compound & case & method & remark & result \\
\hline
TiN(100) (clean surface) & reaction Mo(CO)6 → Mo(CO)5* + CO* at a full inhibitor layer of benzenethiol (bound by PhSH → C6H5S* + ½ H2; 2.8 per nm²), less one molecule per cell,, 1.78 nm² cell & optB88-vdW//r²SCAN+rVV10 & not checked against measurements; the inhibitors move aside, over an unknown barrier & transition-state energy (relative to the separated reactants) -0.03 eV; shift of the transition-state energy by the inhibitor (inhibited less uninhibited surface, each at its best site) 0.79 eV; reaction energy (from the separated reactants to the adsorbed products) -0.97 eV \\
clean ruthenium (0001) surface & reaction C5H9O2* + H2 → tBuCOOH + H* at a full inhibitor layer of pivalic acid (bound by tBuCOOH → C5H9O2* + ½ H2; 3.8 per nm²), 1.57 nm² cell & r²SCAN+rVV10 & this method missed its lab check on layers' densities and losses & transition-state energy (relative to the separated reactants) 0.11 eV; reaction energy (from the separated reactants to the adsorbed products) -0.28 eV; reaction energy (from the separated reactants to the separated products) 0.90 eV; desorption energy of the gaseous product 1.19 eV \\
amorphous HfO2 with no terminating surface groups & reaction [C6H7N]* + HfCl4 → [C6H7N]·HfCl4* at a full inhibitor layer of aniline (bound by aniline → C6H6N* + H*; 1.7 per nm²), 1.19 nm² cell & r²SCAN+rVV10 & not checked against measurements; an unconfirmed saddle; one patch of a glass that a learned potential made & transition-state energy (relative to the separated reactants) -0.94 eV; activation barrier (from the adsorbed state) 1.41 eV \\
bare W(110) & reaction MoO2Br2 → MoO2Br* + Br* at a full inhibitor layer of (dimethylamino)trimethylsilane (bound by SiMe3(NMe2) → SiC5H14N* + ½ H2; 2.0 per nm²), less one molecule per cell,, 1.48 nm² cell & r²SCAN+rVV10 & not checked against measurements & transition-state energy (relative to the separated reactants) -5.31 eV; shift of the transition-state energy by the inhibitor (inhibited less uninhibited surface, each at its best site) 0.24 eV; reaction energy (from the separated reactants to the adsorbed products) -5.70 eV \\
bare Mo(110) & reaction MoF6 → MoF5* + F* at a full inhibitor layer of acetic acid (bound by AcOH → C2H3O* + O* + ½ H2; 3.9 per nm²), 1.54 nm² cell & r²SCAN+rVV10 & not checked against measurements; from a constrained structure, not a true saddle & transition-state energy (relative to the separated reactants) -1.52 eV; shift of the transition-state energy by the inhibitor (inhibited less uninhibited surface, each at its best site) 1.87 eV \\
amorphous SiO2 with 4.1 OH per nm² & reaction O-H* + Ir(MeCp)(chd) → O-Ir(MeCp)(chd·H)* (Ir(MeCp)(chd) = (1,3-cyclohexadiene)(methylcyclopentadienyl)iridium) at a full inhibitor layer of (dimethylamino)trimethylsilane (bound by SiMe3(NMe2) + H* → SiC3H9* + C2H7N; 2.8 per nm²), less one molecule per cell,, 1.45 nm² cell & ωB97M-V//r²SCAN+rVV10 & not checked against measurements; one patch of a glass that a learned potential made; the slab has a lower form & transition-state energy (relative to the separated reactants) 1.44 eV; activation barrier (from the adsorbed state) 2.25 eV; shift of the transition-state energy by the inhibitor (inhibited less uninhibited surface, each at its best site) 1.41 eV; reaction energy (from the separated reactants to the adsorbed products) 0.35 eV \\
hydroxylated wz-ZnO(0001) slab with a bridging OH surface density of 5.6 nm⁻² & reaction O-H* + HfCl4 → O-HfCl3* + HCl at a full inhibitor layer of (dimethylamino)trimethylsilane (bound by SiMe3(NMe2) + H* → SiC3H9* + C2H7N; 2.8 per nm²), less one molecule per cell,, 1.44 nm² cell & HSE06-D3(BJ)//r²SCAN+rVV10 & not checked against measurements; from a constrained structure, not a true saddle; the polar slab has an unscreened field; the products lie above the transition state & transition-state energy (relative to the separated reactants) -3.03 eV; shift of the transition-state energy by the inhibitor (inhibited less uninhibited surface, each at its best site) 0.10 eV \\
amorphous Al2O3 with 7.2 OH per nm², carrying the product of O-H* + RuCp2 → O-Ru(C5H5)* + CpH & reaction Ru(C5H5)* + H2 → RuH* + CpH, 1.11 nm² cell & ωB97M-V//r²SCAN+rVV10 & not checked against measurements; a lower path may exist; one patch of a glass that a learned potential made; the slab has a lower form & transition-state energy (relative to the separated reactants) 1.25 eV \\
clean copper (111) surface & reaction [C6H6N]* + AlEt3 → Et* + [C6H6N]AlEt2 (AlEt3 = triethylaluminium) at a full inhibitor layer of aniline (bound by aniline → C6H6N* + ½ H2; 5.4 per nm²), less one molecule per cell,, 1.48 nm² cell & r²SCAN+rVV10 & not checked against measurements; a lower path may exist; from a constrained structure, not a true saddle & transition-state energy (relative to the separated reactants) 1.79 eV; activation barrier (from the adsorbed state) 2.51 eV \\
(0001) surface of wurtzite CoO bearing 5.7 bridging OH groups per square nanometre, representing cobalt native oxide & reaction MoO2Cl2 → MoO2Cl* + Cl* at a full inhibitor layer of butylphosphonic acid (bound by BuPO3H2 → PC4H10O3* + H*; 2.8 per nm²), 1.40 nm² cell & optB88-vdW//r²SCAN+rVV10 & not checked against measurements; this method nearly closes the oxide's gap & transition-state energy (relative to the separated reactants) -0.07 eV; activation barrier (from the adsorbed state) 1.18 eV; shift of the transition-state energy by the inhibitor (inhibited less uninhibited surface, each at its best site) 2.21 eV; reaction energy (from the separated reactants to the adsorbed products) -0.95 eV \\
clean platinum (111) surface & reaction Ru(EtCp)(NC4H4) → C11H12NRu* + H* (by C-H scission; Ru(EtCp)(NC4H4) = (ethylcyclopentadienyl)(pyrrolyl)ruthenium), 1.07 nm² cell & optB88-vdW//r²SCAN+rVV10 & r2SCAN+rVV10 missed its lab check on barriers; its electronic state is in doubt & transition-state energy (relative to the separated reactants) -1.72 eV; largest barrier from a minimum on the path itself 1.04 eV \\
amorphous Si3N4 with 4.3 NH2 and 4.3 NH per nm² & reaction [C6H12BO2]* + Ru(tmm)(CO)3 → [C6H12BO2]Ru(tmm)(CO)2* + CO (Ru(tmm)(CO)3 = tricarbonyl(trimethylenemethane)ruthenium) at a full inhibitor layer of pinacolborane (bound by HBpin + H* → BC6H12O2* + H2; 1.7 per nm²), 1.16 nm² cell & r²SCAN+rVV10 & not checked against measurements; its edge-sharing tetrahedra may be unusually reactive; one patch of a glass that a learned potential made; the slab has a lower form & transition-state energy (relative to the separated reactants) 1.61 eV; activation barrier (from the adsorbed state) 2.18 eV; reaction energy (from the separated reactants to the adsorbed products) 1.23 eV; reaction energy (from the separated reactants to the separated products) 1.24 eV \\
m-ZrO2(-111) hydroxylated with 4.5 bridging OH nm⁻² & reaction O-H* + Zr(NMe2)4 → O-Zr(NMe2)3* + HNMe2 (Zr(NMe2)4 = tetrakis(dimethylamido)zirconium) at a full inhibitor layer of butanethiol (bound by BuSH + OH* → C4H9S* + H2O; 3.0 per nm²), less one molecule per cell,, 1.33 nm² cell & HSE06-D3(BJ)//r²SCAN+rVV10 & not checked against measurements; an unconfirmed saddle; other bonds change too & transition-state energy (relative to the separated reactants) -1.29 eV; activation barrier (from the adsorbed state) 0.41 eV; shift of the transition-state energy by the inhibitor (inhibited less uninhibited surface, each at its best site) 1.51 eV \\
a-MoO3 surface (4.1 OH nm⁻²) representing the native oxide of molybdenum & reaction MoCl5 → MoCl4* + Cl* at a full inhibitor layer of bis(dimethylamino)dimethylsilane (bound by SiMe2(NMe2)2 + H* → SiC4H12N* + C2H7N; 2.0 per nm²), 1.46 nm² cell & HSE06-D3(BJ)//r²SCAN+rVV10 & not checked against measurements; an unconfirmed saddle; its electronic state is in doubt; one patch of a glass that a learned potential made & transition-state energy (relative to the separated reactants) -0.46 eV; shift of the transition-state energy by the inhibitor (inhibited less uninhibited surface, each at its best site) -0.03 eV \\
rutile SnO2(110) bearing 4.7 on-top (terminal) OH and 4.7 bridging OH per square nanometre & reaction O-H* + RuCp2 → O-Ru(C5H5)* + CpH (RuCp2 = bis(cyclopentadienyl)ruthenium), 1.29 nm² cell & rev-vdW-DF2//r²SCAN+rVV10 & r2SCAN+rVV10 missed its lab check on barriers; other bonds change too; sensitive to the slab's thickness & transition-state energy (relative to the separated reactants) 1.06 eV \\